MnN₂Br₂ (#12) / r²SCAN+rVV10 / mean Bader basin volume (Mn): 12.0 Å³ / mean Bader basin volume (N): 19.2 Å³ / mean Bader basin volume (Br): 34.4 Å³
CrPd₂Si₃ (#26) / r2SCAN / mean Bader basin volume (Cr): 10.5 Å³ / mean Bader basin volume (Pd): 16.6 Å³ / mean Bader basin volume (Si): 12.8 Å³
BiAuSe (#156) / r²SCAN+rVV10 / mean Bader basin volume (Bi): 24.3 Å³ / mean Bader basin volume (Au): 23.2 Å³ / mean Bader basin volume (Se): 24.7 Å³
MnIr3 (Pmmn) / r2SCAN / mean Bader basin volume (Mn): 9.0 Å³ / mean Bader basin volume (Ir): 15.6 Å³
Ba₂Pd₂Al (#166) / r²SCAN+rVV10 / mean Bader basin volume (Ba): 46.3 Å³ / mean Bader basin volume (Pd): 27.5 Å³ / mean Bader basin volume (Al): 11.9 Å³
Sr2GaAsSe5 (Cmc21) / r²SCAN+rVV10 / mean Bader basin volume (Sr): 19.1 Å³ / mean Bader basin volume (Ga): 14.2 Å³ / mean Bader basin volume (As): 18.0 Å³ / mean Bader basin volume (Se): 32.0 Å³
Y₃InAl₃ (#12) / r2SCAN / mean Bader basin volume (Y): 18.7 Å³ / mean Bader basin volume (In): 32.2 Å³ / mean Bader basin volume (Al): 27.7 Å³
K₂Hg₂PtCl₈ (#12) / r²SCAN+rVV10 / mean Bader basin volume (K): 21.1 Å³ / mean Bader basin volume (Hg): 22.0 Å³ / mean Bader basin volume (Pt): 21.3 Å³ / mean Bader basin volume (Cl): 28.6 Å³
Sr₂In₃ (#43) / r2SCAN / mean Bader basin volume (Sr): 22.4 Å³ / mean Bader basin volume (In): 38.4 Å³
Tl₃YU₂Te₆ (#12) / r²SCAN+rVV10 / mean Bader basin volume (Tl): 32.3 Å³ / mean Bader basin volume (Y): 16.8 Å³ / mean Bader basin volume (U): 24.5 Å³ / mean Bader basin volume (Te): 43.4 Å³
BeZnSi2As4 (I-4) / r2SCAN / mean Bader basin volume (Be): 2.7 Å³ / mean Bader basin volume (Zn): 15.2 Å³ / mean Bader basin volume (Si): 13.4 Å³ / mean Bader basin volume (As): 29.1 Å³
V₁₂Sn₃As (#47) / r2SCAN / mean Bader basin volume (V): 12.5 Å³ / mean Bader basin volume (Sn): 21.9 Å³ / mean Bader basin volume (As): 19.3 Å³
CoRh3As4 (Pm) / r2SCAN / mean Bader basin volume (Co): 10.9 Å³ / mean Bader basin volume (Rh): 15.4 Å³ / mean Bader basin volume (As): 16.0 Å³
K2FeO3 (C2/c) / r²SCAN+U / mean Bader basin volume (K): 18.4 Å³ / mean Bader basin volume (Fe): 8.0 Å³ / mean Bader basin volume (O): 15.6 Å³
LaMgCuSi₂ (#119) / r2SCAN / mean Bader basin volume (La): 22.3 Å³ / mean Bader basin volume (Mg): 5.8 Å³ / mean Bader basin volume (Cu): 17.3 Å³ / mean Bader basin volume (Si): 25.0 Å³
MgRh2Si2 (I4/mmm) / r2SCAN / mean Bader basin volume (Mg): 6.4 Å³ / mean Bader basin volume (Rh): 20.9 Å³ / mean Bader basin volume (Si): 14.8 Å³
NiAuF (#36) / r2SCAN / mean Bader basin volume (Ni): 10.4 Å³ / mean Bader basin volume (Au): 21.4 Å³ / mean Bader basin volume (F): 12.4 Å³
CsInSn₂F₈ (#2) / r2SCAN / mean Bader basin volume (Cs): 36.1 Å³ / mean Bader basin volume (In): 11.4 Å³ / mean Bader basin volume (Sn): 23.8 Å³ / mean Bader basin volume (F): 16.1 Å³
LaCu2Zn5 (Immm) / r2SCAN / mean Bader basin volume (La): 22.5 Å³ / mean Bader basin volume (Cu): 15.8 Å³ / mean Bader basin volume (Zn): 16.1 Å³
ScPSe3S (P-1) / r²SCAN+rVV10 / mean Bader basin volume (Sc): 11.0 Å³ / mean Bader basin volume (P): 13.4 Å³ / mean Bader basin volume (Se): 31.0 Å³ / mean Bader basin volume (S): 27.2 Å³
Rb₂Na₂HgAs₂ (#166) / r²SCAN+rVV10 / mean Bader basin volume (Rb): 31.4 Å³ / mean Bader basin volume (Na): 13.0 Å³ / mean Bader basin volume (Hg): 48.7 Å³ / mean Bader basin volume (As): 51.4 Å³
MgCu₂Ga (#225) / r2SCAN / mean Bader basin volume (Mg): 5.3 Å³ / mean Bader basin volume (Cu): 16.4 Å³ / mean Bader basin volume (Ga): 16.8 Å³
AgCrHfS₄ (#74) / r2SCAN / mean Bader basin volume (Ag): 21.3 Å³ / mean Bader basin volume (Cr): 10.1 Å³ / mean Bader basin volume (Hf): 12.3 Å³ / mean Bader basin volume (S): 24.7 Å³
RuRh2Pt3 (P21/m) / r2SCAN / mean Bader basin volume (Ru): 13.2 Å³ / mean Bader basin volume (Rh): 13.5 Å³ / mean Bader basin volume (Pt): 15.6 Å³